compound, space group, functional, magnetic moment [μB/atom]
ZnCoO2, Pmmm, GGA-PBEsol, 0.00